Q: What does GGA-PBEsol give for Zr2WAl2 (space group P4/mbm)?
A: The density of states N(E) averaged over approximately E<sub>F</sub> ± 0.2 eV is 0.636 states/eV per atom.

Task: estimate the r²SCAN result for AuAgCl6 (space group P312) (+1.5% biaxial strain in the (0001) plane).
Answer: atomic volume 24 Å³ per atom

Task: estimate the DFT-LDA result for the calcium bismuth fluoride CaBiF<sub>6</sub> (space group C2/m).
Answer: enthalpy of formation -3.0 eV per atom

Q: What does PET-OMat-S (machine-learned potential) give for intermetallic Co<sub>4</sub>Pd<sub>3</sub> (space group I4/mmm)?
A: The stiffness matrix element C44 is 101.3 GPa, the VRH Poisson's ratio is 0.307, the aggregate compressional wave velocity V<sub>P</sub> is 5.163 km/s, the aggregate shear-wave velocity V<sub>S</sub> is 2.724 km/s and the Debye temperature derived from elastic moduli is 386.8 K.